With r2SCAN, we obtain for Al on Y's site next to Hf on Y's site in cubic Y2O3 in Ia-3 (charge -1, on the Y site with 6 O at 2.25 to 2.33 Å and the Y site with 6 O at 2.28 Å) (remark: such values missed their lab check, which had only other elements) an Y 3d binding energy shift relative to defect-free bulk in the initial-state approximation (single atom 3.0 Å from the defect centre) of 0.05 eV, an Y 3d binding energy shift relative to defect-free bulk in the initial-state approximation (single atom 3.3 Å from the defect centre) of -0.36 eV, an Y 3d binding energy shift relative to defect-free bulk in the initial-state approximation (single atom 3.8 Å from the defect centre) of -0.08 eV, an Y 3d binding energy shift relative to defect-free bulk in the initial-state approximation (single atom 4.0 Å from the defect centre) of -0.57 eV, an Y 3d binding energy shift relative to defect-free bulk in the initial-state approximation (single atom 4.5 Å from the defect centre) of -0.15 eV and an Y 3d binding energy shift relative to defect-free bulk in the initial-state approximation (single atom 4.9 Å from the defect centre) of -0.42 eV.